KScC2O6 [#148]; LDA; cell volume per atom 12.0 Å3/atom
In5Al [C2/m], on the lattice of In5Sn; HSE; density of states within about 0.2 eV of the Fermi energy 0.447 states/eV per atom
Ba4CuAuO4Cl2 [#12]; MN15-L; computed E_g 2.13 eV
NiPtF6 [#148], (10-10)-plane biaxial strain: +1.5%, cell clamped out of plane; PBEsol+U; maximum local spin moment 1.798 μ_B
Zn6SnO8 [Fm-3m]; r²SCAN; lowest zone-center optical phonon frequency (negative if imaginary) 60.93 cm⁻¹; average high-frequency dielectric constant 4.403; n_∞ (orientational average) 2.098; birefringence n_∥ − n_⊥ relative to the optic axis 0.000
Ga6PNSb4 [#21]; GGA-PBEsol; ΔH_f -0.03 eV/atom
WAlO4 [#65], (010)-plane biaxial strain: +3.6%, cell clamped out of plane; r²SCAN (remark: without LO-TO splitting); highest optical phonon frequency at Γ 795 cm⁻¹
Ti4InAl [P-6m2]; MACE-MPA-0 (machine-learned potential); c44 59.16 GPa; Poisson's ratio (Voigt–Reuss–Hill average) 0.279; longitudinal acoustic velocity (polycrystalline average) 6.336 km s⁻¹; speed of sound (shear waves, polycrystal) 3.506 km s⁻¹; elastic Debye temperature θ_D 447.4 K